DFT results

DFT-PBEsol gives Pt substituting for Ni in CaNi4Ga8 in C2/m (1 in 8) a substitutional energy of -0.43 eV.
DFT-HSE06 gives Al substituting for Ge (4-fold site) in La2Zn4SnGe3 in C222 (1 in 9) (remark: doubtful: it includes the strain energy of another functional's geometry) a substitutional energy of -0.38 eV.
PET-OMAD-S (machine-learned potential) predicts that Cu at the Pd position (Cu_Pd) (site 4 of 4) in YTi2Pd9 intermetallic in P4/mmm (1 out of 18) has a substitutional energy of 0.69 eV.
MS0 predicts that P at the O position (P_O) in La2C2N4O in C2/c (1 out of 6) (remark: doubtful: it includes the strain energy of another functional's geometry) has a substitutional energy of 7.20 eV.
DFT-PBEsol predicts that Ge at the Si position (Ge_Si) in cobalt silicide (Co7Si) in Fm-3m (1 out of 4) has a substitutional energy of 0.87 eV.
DFT-PBEsol predicts that P at the N position (P_N) (site 1 of 6) in yttrium scandium indium nitride (YSc3In2N6) in P3m1 (1 out of 24) has a substitutional energy of 2.54 eV.
MS0 gives Hf substituting for Sc in YScIn2N4 in C2/m (1 in 4) (remark: doubtful: it includes the strain energy of another functional's geometry) a substitutional energy of 0.67 eV.
DFT-PBEsol predicts that Pb at the Al position (Pb_Al) (site 2 of 2) in gallium aluminum nitride (Ga3Al4N7) in C2/m (1 out of 16) has a substitutional energy of 7.81 eV.
PET-OMat-S (machine-learned potential) gives Rh substituting for Pt in PtN2 in Pa-3 (1 in 16) a substitutional energy of -0.39 eV.
DFT-PBEsol predicts that Hg at the Cd position (Hg_Cd) (site 1 of 3) in Cd3SbBr3 in Pm (1 out of 12) has a substitutional energy of 0.44 eV.
DFT-PBEsol gives Hg substituting for Zn in Cu2ZnSnS4 in I-42m (1 in 4) a substitutional energy of 1.32 eV.
MACE-MPA-0+D3(BJ) (machine-learned potential) gives Ru substituting for Ag in chalcopyrite AgAlSe2 in I-42d (1 in 10) a substitutional energy of 2.57 eV.
rMS-RPBEl gives Ga at the In position (Ga_In) in Sr2Pt4Zn3In intermetallic in P-4m2 (1 out of 4) (remark: doubtful: it includes the strain energy of another functional's geometry) a substitutional energy of -0.52 eV.
DFT-r2SCAN predicts that Be substituting for Al in Sr2AlNbO6 in Fm-3m (1 in 4) has a substitutional energy of 4.97 eV.
r²SCAN+SOC predicts that In at the Cd position (In_Cd) in ordered CsMg0.5Cd0.5P in P-4m2 (1 out of 8) has a substitutional energy of 0.71 eV.
rVV10 gives Li at the Ga position (Li_Ga) in beta-GaSe in P6_3/mmc (1 out of 16) (remark: doubtful) a substitutional energy of 0.35 eV.